First-principles data

Crystal, Symmetry, Theory, Density of states within about 0.2 eV of the Fermi level [states/eV per atom]
TaCu2, Fd-3m, DFT (r2SCAN), 1.796